According to revTPSS, ordered AlP$_{0.75}$As$_{0.25}$ (space group P$\bar{4}$m2, no. 115) (+1.6% uniaxial strain parallel to [100]) has a V/N of 21.3 Å³/atom. According to r2SCAN, LuAlNb$_2$O$_8$ (space group Cm, no. 8) has a V/N of 13.3 Å³/atom.